Computed values

compound; space group; system; functional; remark; result
ZrVGe; I4/mmm; (001) surface, 21.6 Å film; PBEsol+SOC; -; vacuum work function 3.16 eV
Sr3Bi2; R-3c; (10-11) surface, 10.4 Å film; DFT (r2SCAN); -; valence band maximum below the vacuum level 3.47 eV
HfSeTe; -; neutral hafnium vacancy (V_Hf) (next to 4 Se and 2 Te) in a sheet, periodic cell with 27 atoms; HSE12s; doubtful; electron affinity χ 4.60 eV
AuGaBrI₃; P1; 2D form, 1 layer thick; TASK; doubtful; valence band maximum below the vacuum level 6.48 eV
NiTeO4; Imma; (110) surface, 4.3 Å film; hybrid DFT (HSE06); not the ground state; electron affinity χ 4.50 eV
ScOBr; -; Lu substituting for Sc in a sheet, 1 in 8; DFT-LDA; -; valence band maximum below the vacuum level 7.40 eV
La₂PdCuGe₂; P6̄m2; neutral germanium vacancy (V_Ge) (next to 3 Pd), periodic cell with 24 atoms; DFT (r2SCAN); doubtful: the cell's symmetry or starting geometry may have kept it from a lower structure; "mean outward NN displacement Δr around the defect -0.788 Å; max. displacement of host atoms 0.788 Å"
Fe3PtNi2; Pmma; (100) surface, 5.5 Å film; DFT (r2SCAN); -; vacuum work function 4.77 eV
MgYAl₄; P3̄m1; -; hybrid DFT (HSE06); -; density of states within about 0.4 eV of the Fermi energy 0.388 states/eV per atom
In₅Ga₂P₃As₄; Cm; neutral arsenic vacancy (V_As) (site 2 of 4), periodic cell with 42 atoms; DFT (r2SCAN); -; "mean outward NN displacement Δr around the defect -0.240 Å; max. displacement of host atoms 0.427 Å"
Mg₄Ni₅Sn₆; Cm; neutral magnesium vacancy (V_Mg) (site 4 of 4), periodic cell with 45 atoms; DFT (PBEsol); -; density of states within about 0.4 eV of the Fermi energy 0.494 states/eV per atom
TiCrP₈; C2; -; DFT (PBEsol); -; cell volume per atom 15.5 Å³/atom
Au₉AgIn₂; P4/mmm; neutral silver self-interstitial (Agᵢ), pure-element reservoirs, 24-atom supercell; DFT (r2SCAN); -; energy of formation 3.47 eV
Li₄ZnN₂; R3̄m; (112̄0) slab, 5.4 Å thin film; DFT-LDA; -; electron affinity χ 2.95 eV
CrOCl; -; N substituting for O in a sheet, 12.5% N; hybrid DFT (HSE06); -; valence band maximum below the vacuum level 7.68 eV
TlZnCl₃; C2/m; (001) slab, 4.9 Å thin film; vdW-DF3-opt1; doubtful: it includes the strain energy of another functional's geometry; surface energy per unit area 0.12 J m-2
Sn₂SSe₃; Cm; 2D form, 1 layer thick; HSE06+D3; -; cleavage energy E_cl 0.22 J m-2
MgHfZrAg; P4mm; (110) surface, 4.5 Å film; DFT (PBEsol); -; surface energy per unit area 1.49 J m-2
Sc₂Ni₂BiSb; R3m; -; hybrid DFT (HSE06); -; "theoretical largest spacing between adjacent energy levels near the Fermi level 0.328 eV; theoretical occupied-unoccupied gap 0.328 eV"
Rb2KCu3As2; R-3m; neutral K-on-Rb antisite, 32-atom cell, from the pure elements; hybrid DFT (HSE06); doubtful: it includes the strain energy of another functional's geometry; energy of formation -0.15 eV
ZrFe4SiGe; Cmmm; -; MACE-MPA-0 (machine-learned potential); -; "speed of sound (shear waves, polycrystal) 2.900 km/s; Debye temperature from elastic constants 409.6 K"
Mn₅Al; Cmmm; neutral manganese vacancy (V_Mn) (site 1 of 3), 36-atom cell, Mn-rich growth conditions; DFT (PBEsol); -; energy of formation 1.82 eV
Sr2TaN3; C2/c; P substituting for N (site 1 of 4), 1 in 12; hybrid DFT (HSE06); doubtful; energy of substitution 1.00 eV
Mn₂Pd₆Ag; C2/m; (100) slab, 12.3 Å thin film; DFT (r2SCAN); not the ground state; surface energy per unit area 1.71 J m-2